Computed values

Task: estimate the ωB97M-V//ωB97X-D3(BJ) result for gas-phase negative ion formation via e⁻ + BH₂(NiPr₂) → BH(NiPr₂)⁻ + H (remark: not checked against measurements).
Answer: thermochemical threshold energy at 0 K 4.52 eV

Task: estimate the RPBE on r2SCAN geometries result for In at an Ru site in a-Ru₅₀Zr₅₀ (average over sites) (remark: the same calculation in r2SCAN missed its lab check; a learned potential made the glass; some hops differ from the host atom's; sites were chosen for an easy hop of the host's atom).
Answer: activation energy of the vacancy hop relative to Ru's own (barrier difference less binding) -0.25 eV

Q: What does r2SCAN ΔSCF on r2SCAN+rVV10 geometries give for an F atom (bonded to Ta, and to Hf of the surface; F-Ta 2.05 Å, F-surface Hf 2.15 Å) of intact adsorbed TaF5 on a-HfO₂ with OH coverage of 6.7 nm⁻² (surface coverage 0.84 nm⁻²) (remark: not checked against measurements; one small patch, and a learned potential made the glass)?
A: The core-level F 1s binding-energy shift (relative to F bonded to Ta in gaseous TaF5, a mean over 5 such atoms) is -2.69 eV, the initial-state part of the F 1s shift (relative to F bonded to Ta in gaseous TaF5, a mean over 5 such atoms) is -1.29 eV and the final-state (screening) part of the F 1s shift (relative to F bonded to Ta in gaseous TaF5, a mean over 5 such atoms) is -1.40 eV.

Task: estimate the HSE06 on r2SCAN geometries result for an In atom (bonded to 6 O; 3.04 Å from the defect) at interstitial H (charge +1; as a hydroxyl; nearest metals Zn at 2.4 Å, Zn at 2.5 Å, Zn at 2.5 Å, In at 2.6 Å and In at 3.0 Å) in amorphous In-Ga-Zn oxide (In:Ga:Zn = 2:1:2) (remark: such values missed their lab check, which had only other elements; a learned potential made the glass; includes a lasting rearrangement of the glass).
Answer: quadrupole coupling C_Q of ¹¹⁵In 190 MHz

Q: What does PBEsol (partly with r2SCAN force constants) + T-matrix give for the Feᵢ defect in wurtzite gallium nitride (P6₃mc) (q = +1, spin state 2S = 3) (remark: not checked against measurements; the defect's scattering is probably a little low; a charged defect's resonance can depend on the cell's size; leaves out scattering by the defect's spin or reorientation)?
A: The lowest resonant phonon-scattering frequency (sharp or broad, from the scattering phase shifts) is 2.9 THz.

Q: What does harmonic transition-state theory on r2SCAN+rVV10//rev-vdW-DF2 give for HCHO(ads) → HCO(ads) + H(ads) on Ru(0001) at a PhEt precoverage of 1.3 nm⁻² (1.59 nm² cell, PhEt: ethylbenzene) (remark: the same calculation in rev-vdW-DF2 missed its lab check on clean surfaces' barriers; an adsorbed state may be short-lived)?
A: The log10 of the backward rate constant in s⁻¹ (300 °C, per site at unit coverages) is 7.1.

Task: estimate the HSE06 on r2SCAN+rVV10 geometries result for an antiparallel bilayer of Bi2Se3 in AbCaB CbAcB stacking (sites lettered from the bottom, anions in capitals) (remark: not checked against measurements).
Answer: theoretical band gap 1.10 eV

Q: What does r2SCAN+rVV10 give for the band of the O-H stretch of weakly hydrogen-bonded OH bonded to B (one mode per cell) at the reacting site before the step B-O-H* + Hf(NMe2)4 → B-O-Hf(NMe2)3* + HNMe2 (earlier: BCl3 binds at O-H and loses Cl as HCl, then H2O replaces the grafted group's Cl with OH, releasing HCl (twice)) on α-cristobalite SiO2(101) with 4.9 single silanols per nm² (1.6 nm² cell) (remark: not checked against measurements)?
A: The infrared intensity (per cell, field normal to the surface) is 33 km/mol.

Task: estimate the optB88-vdW on rev-vdW-DF2 geometries result for an ordered monolayer of the alkyne C8H6 (R-C≡CH → RCC* + ½ H2, R = phenyl) on clean Al(111) (remark: not checked against measurements; a thicker slab binds a little more weakly; a small difference, which magnifies errors).
Answer: reaction energy per added molecule (on going from 3.63 to 4.15 per nm², negative if favourable) -2.2 eV and reaction energy per added molecule (on going from 4.15 to 4.84 per nm², negative if favourable) -0.7 eV

Q: What does DD-PBE0 on HSE06 geometries give for the Rhᵢ defect in β-silicon nitride (P6₃/m) (charge 0, spin 1/2, about C1 symmetry, nucleus: N with 3 Si at 1.75 Å and 1 Rh at 2.38 Å, 2.38 Å from the atom with the most spin)?
A: The isotropic ¹⁴N hyperfine coupling a is 5.51 MHz, the axial ¹⁴N hyperfine coupling b (A∥ = a + 2b) is 1.52 MHz, the quadrupole coupling eQVzz/h of ¹⁴N is -1.47 MHz and the net spin on the atom (in its Voronoi cell) is 0.021 electrons.

Task: estimate the one-shot HSE06 on r2SCAN+rVV10 orbitals and geometries result for a free-standing (111) film of 5 cation layers cut from cubic (Fm-3m) ZrO2 (with 2 × (O replaced by NH) on each face per 45 Å² cell) (remark: not checked against measurements; the film left that phase as it relaxed, and what it became depends on the search; the bare film was held to its symmetry).
Answer: energy change from the bare film (per O replaced by NH, taking up NH3 and giving off H2O, negative if favorable) 0.784 eV

Q: What does r2SCAN+rVV10 give for the reaction CH3* → CH2* + H* (decomposition of an adsorbed fragment; the group's H moves to a surface C atom that is bonded to its site) at two bonded surface atoms (C-CH3 and bare C) on otherwise hydrogen-covered diamond (110) surface (in-plane supercell area of 1.07 nm²)?
A: The change in the cell's outward dipole (at the transition state, from the surface before the step) is -0.03 e Å and the change in the cell's outward dipole (with the products adsorbed, from the surface before the step) is 0.01 e Å.

Q: What does DFT-r2SCAN give for one impact of a neutral 5 eV O atom on free monolayer of h-BN (incident along the normal, aimed at a point 0.1 Å from the highest B atom, on a line that passes 0.10 Å from B at the top and 1.38 Å from N at the top, slab at 0 K, at the moment of the greatest force on the projectile) (remark: not checked against measurements; one trajectory, not a mean)?
A: The potential energy (relative to the slab at rest and the projectile far away) is 3.10 eV.

Q: What does LAK on r2SCAN geometries give for antimony-doped anatase TiO₂ (I41/amd), 1.56% Ti-site substitution, 4.6×10²⁰ cm⁻³ (periodic dopants in charge state q = 0, undoped lattice parameters from r2SCAN, w/o SOC) (remark: not checked against measurements)?
A: The Fermi level above the conduction band edge is 0.200 eV.

Q: What does G0W0@ωB97X-D3(BJ)//ωB97X-D3(BJ) give for gaseous Cu(PMe3) (name: (trimethylphosphine)copper) (remark: not checked against measurements)?
A: The binding energy of occupied level 7 (counted from the highest, with levels of like energy grouped) is 11.0 eV, the binding energy of occupied level 8 (counted from the highest, with levels of like energy grouped) is 12.5 eV, the binding energy of occupied level 9 (counted from the highest, with levels of like energy grouped) is 14.3 eV, the binding energy of occupied level 10 (counted from the highest, with levels of like energy grouped) is 14.8 eV, the binding energy of occupied level 11 (counted from the highest, with levels of like energy grouped) is 15.5 eV and the binding energy of occupied level 12 (counted from the highest, with levels of like energy grouped) is 15.9 eV.

Task: estimate the DFT-r2SCAN result for S on O's site next to interstitial Zn in wurtzite ZnO (P63mc) (in its lowest form at each charge) (remark: not checked against measurements).
Answer: lowest principal value of the elastic dipole (positive if it expands the crystal) (charge +2, Fermi level at the valence band top) 24.0 eV, middle principal value of the elastic dipole (positive if it expands the crystal) (charge +2, Fermi level at the valence band top) 25.6 eV and highest principal value of the elastic dipole (positive if it expands the crystal) (charge +2, Fermi level at the valence band top) 26.2 eV

Q: What does r2SCAN+rVV10 give for tin cluster (n = 3) on a bare NiAl(110) substrate (most stable isomer lying flat on the surface)?
A: The shortest Sn-Sn distance within the cluster is 3.12 Å, the shortest distance to a surface Ni atom is 2.56 Å, the net Bader charge on the cluster is 0.29 e, the net Hirshfeld spin moment on the cluster is 0.0 μB and the adhesion energy against the free cluster frozen in this shape (positive if bound) is 8.30 eV.

Task: estimate the PBE0-D3(BJ)/SMD//B3LYP-D4 result for wet HF etching of the Si–O bond in Si(CH₃)₂–O of the cyclic organosilicate low-k model Si(CH₃)₂O(SiH₂O)₃, aqueous (3 additional explicit water molecules, 1 M etchant, associative mechanism) (remark: this method missed its lab check).
Answer: Gibbs energy barrier at 25 °C (largest rise from the reactants or any minimum reached first) 99.0 kJ/mol and log10 of the Eyring rate per bond in s⁻¹ (25 °C, 1 mol/L of etchant) -4.5

Task: estimate the PBEsol on r2SCAN geometries result for a single Mn impurity in OSG (SiCOH) with a CH3/Si ratio of 1 (total charge +1, sample mean over the set of cells) (remark: not checked against measurements; the glass is a bond-switching model).
Answer: barrier to migrate 10 Å from its lowest site 1.02 eV

Task: estimate the LAK on r2SCAN geometries result for a Zn atom (bonded to 4 O; 3.87 Å from the defect) at an O vacancy (charge +2; the missing O was bonded to 2 Ga and 2 Zn; nearest metals Ga at 2.2 Å, Zn at 2.4 Å, Zn at 2.5 Å, Ga at 2.6 Å and Ga at 3.2 Å) in amorphous Ga-Zn oxide (Ga:Zn = 1:1) (remark: such values missed their lab check; a learned potential made the glass).
Answer: quadrupole coupling C_Q of ⁶⁷Zn 17.6 MHz

Q: What does RPBE ΔSCF on r2SCAN+rVV10 geometries give for a surface Al atom (bonded to 6 Ru and 3 Al, and to Ni of the adsorbate; 0.1 Å below the adsorbate-free surface's top heavy atom; one of 2 alike) beside intact adsorbed NiCp2 on bare (110) face of RuAl (surface coverage 1.00 nm⁻²) (remark: its lab check passed, but had no case like this; partly dissociated, with a bond stretched by over 18%)?
A: The core-level Al 2p3/2 binding-energy shift (relative to the substrate's own line) is 0.02 eV.

Q: What does DFT-HSE06 give for the (W_{In} + N_{O}) complex in InGaZnO₄ (IGZO) (P2/m) (Ga and Zn ordered in rows, charge +1, spin 1/2, on the In site with 6 O at a mean 2.19 Å and the O site with 1 Ga and 3 In at a mean 2.15 Å, about Cs symmetry, nucleus: Zn with 4 O at 1.96 to 2.02 Å, 3.64 Å from the atom with the most spin, mean of 2 alike) (remark: sensitive to the k-mesh; the isotropic part lacks core polarization)?
A: The isotropic ⁶⁷Zn hyperfine coupling a is 3.62 MHz and the axial ⁶⁷Zn hyperfine coupling b (A∥ = a + 2b) is 0.26 MHz.

Task: estimate the ωB97M-V//ωB97X-D3(BJ) result for the gas-phase protolysis MoBr4 + CH3CH(CH3)OH → Mo(CH3CH(CH3)O)Br3 + HBr.
Answer: Eckart tunneling factor at the highest transition state (100 °C) 1, Eckart tunneling factor at the highest transition state (200 °C) 1, Eckart tunneling factor at the highest transition state (300 °C) 1 and Eckart tunneling factor at the highest transition state (400 °C) 1

Task: estimate the PBEsol on r2SCAN geometries result for dissolved Mn in Zr (P63/mmc) (remark: the same calculation in r2SCAN missed its lab check).
Answer: equilibrium activation energy of diffusion as an interstitial, from its most stable site 0.66 eV